DFT results

PBEsol + Boltzmann transport with a constant relaxation time run on LiPdIn2 (space group Fm-3m, No. 225), r2SCAN structure (remark: the same calculation in r2SCAN missed its lab check on Hall coefficients for a constant mean free path) finished: ordinary RH (295 K, B → 0) = 1.34 ×10⁻¹⁰ m³/C
r2SCAN + Boltzmann transport with a constant relaxation time run on NbReSi (space group P-62m, No. 189), r2SCAN structure (remark: this method missed its lab check on Hall coefficients for a constant mean free path; so anisotropic that a polycrystal's value can lie far from the mean) finished: ordinary Hall coefficient for B ∥ a and ωcτ ≪ 1 at 295 K (RH < 0 for electrons) = -2.90 ×10⁻¹⁰ m³/C, initial slope dρ_H/dB of the ordinary Hall resistivity at 295 K for B ∥ c (negative if electron-like) = -3.34 ×10⁻¹⁰ m³/C, orientationally averaged weak-field ordinary Hall coefficient at 295 K = -3.05 ×10⁻¹⁰ m³/C
r2SCAN with spin–orbit coupling + Boltzmann transport with a constant relaxation time run on BaPd5 (space group P6/mmm, No. 191), r2SCAN structure (remark: the same calculation in r2SCAN missed its lab check on Hall coefficients for a constant mean free path; a component's sign depends on the scattering that is assumed) finished: ordinary Hall coefficient for B ∥ a and ωcτ ≪ 1 at 295 K (RH < 0 for electrons) = -1.09 ×10⁻¹⁰ m³/C, initial slope dρ_H/dB of the ordinary Hall resistivity at 295 K for B ∥ c (negative if electron-like) = 1.79 ×10⁻¹⁰ m³/C, orientationally averaged weak-field ordinary Hall coefficient at 295 K = -0.133 ×10⁻¹⁰ m³/C
r2SCAN + Boltzmann transport with a constant mean free path run on Nb2GaC MAX phase (space group P63/mmc, No. 194), r2SCAN structure (remark: this method missed its lab check; a component's sign depends on the scattering that is assumed; so anisotropic that a polycrystal's value can lie far from the mean) finished: ordinary Hall coefficient for B ∥ a and ωcτ ≪ 1 at 295 K (RH < 0 for electrons) = -1.18 ×10⁻¹⁰ m³/C, initial slope dρ_H/dB of the ordinary Hall resistivity at 295 K for B ∥ c (negative if electron-like) = 1.01 ×10⁻¹⁰ m³/C, orientationally averaged weak-field ordinary Hall coefficient at 295 K = -0.446 ×10⁻¹⁰ m³/C
HSE06 + Boltzmann transport with a constant mean free path run on IrSn4 (space group I41/acd, No. 142), r2SCAN structure (remark: the same calculation in r2SCAN missed its lab check) finished: ordinary Hall coefficient for B ∥ a and ωcτ ≪ 1 at 295 K (RH < 0 for electrons) = 2.36 ×10⁻¹⁰ m³/C, initial slope dρ_H/dB of the ordinary Hall resistivity at 295 K for B ∥ c (negative if electron-like) = 1.50 ×10⁻¹⁰ m³/C, orientationally averaged weak-field ordinary Hall coefficient at 295 K = 2.07 ×10⁻¹⁰ m³/C
r2SCAN + Boltzmann transport with a constant relaxation time run on LuAgSi (space group P-62m, No. 189), r2SCAN structure (remark: this method missed its lab check on Hall coefficients for a constant mean free path; so anisotropic that a polycrystal's value can lie far from the mean) finished: ordinary Hall coefficient for B ∥ a and ωcτ ≪ 1 at 295 K (RH < 0 for electrons) = -43.5 ×10⁻¹⁰ m³/C, initial slope dρ_H/dB of the ordinary Hall resistivity at 295 K for B ∥ c (negative if electron-like) = 62.4 ×10⁻¹⁰ m³/C, orientationally averaged weak-field ordinary Hall coefficient at 295 K = -8.19 ×10⁻¹⁰ m³/C
HSE06 + Boltzmann transport with a constant mean free path run on BaIrP (space group P213, No. 198), r2SCAN structure (remark: the same calculation in r2SCAN missed its lab check) finished: ordinary RH (295 K, B → 0) = 10.1 ×10⁻¹⁰ m³/C
r2SCAN + Boltzmann transport with a constant relaxation time run on LaIrIn2 (space group Cmcm, No. 63), r2SCAN structure, axes a < c < b (remark: this method missed its lab check on Hall coefficients for a constant mean free path; the mean Hall coefficient's sign depends on the scattering that is assumed) finished: ordinary Hall coefficient for B ∥ a and ωcτ ≪ 1 at 295 K (RH < 0 for electrons) = -2.82 ×10⁻¹⁰ m³/C, weak-field ordinary Hall coefficient at 295 K with the magnetic field along the b axis = 3.36 ×10⁻¹⁰ m³/C, initial slope dρ_H/dB of the ordinary Hall resistivity at 295 K for B ∥ c (negative if electron-like) = 0.337 ×10⁻¹⁰ m³/C, orientationally averaged weak-field ordinary Hall coefficient at 295 K = 0.291 ×10⁻¹⁰ m³/C